At the r2SCAN with spin–orbit coupling level, holes in monoclinic ZrPO4F (C2/c) (remark: The holes are so heavy that they may hop rather than move in bands, which the calculation assumes) shows a highest power factor over relaxation time (300 K) of 17 ×10¹⁰ W/(m K² s), a highest power factor over relaxation time (600 K) of 23 ×10¹⁰ W/(m K² s) and a highest power factor over relaxation time (900 K) of 27 ×10¹⁰ W/(m K² s).
At the HSE06 with spin–orbit coupling level, holes in tetragonal Zn2SeS (P-4m2) shows a highest power factor over relaxation time (300 K) of 8.5 ×10¹⁰ W/(m K² s), a highest power factor over relaxation time (600 K) of 33 ×10¹⁰ W/(m K² s) and a highest power factor over relaxation time (900 K) of 66 ×10¹⁰ W/(m K² s).